| Crystal | Space group | Theory | Superconducting temperature by isotropic Eliashberg theory in r2SCAN [K] | measured |
|---|---|---|---|---|
| CaTaN2 | R-3m, no. 166 | isotropic Eliashberg theory in r²SCAN | 16.0 | - |
| Sr4Pt5Cd | C2/m, no. 12 | isotropic Eliashberg theory in r²SCAN | 0.6 | - |
| MgMoAl2B8 | P6/mmm, no. 191 | isotropic Eliashberg theory in r²SCAN | 2.8 | - |
| palladium ditelluride | Pnnm, no. 58 | isotropic Eliashberg theory in r²SCAN | 1.3 | PdTe2 (C6, P-3m1): superconducting temperature = 1.69 K |